Computed values

r²SCAN+rVV10 predicts that SiMe4 adsorbed on W(110), with half a layer of O in threefold hollows (2×1) (molecular adsorbate, areal density 0.88 nm⁻²) has a closest nonbonded contact between adsorbate H and surface W of 2.86 Å.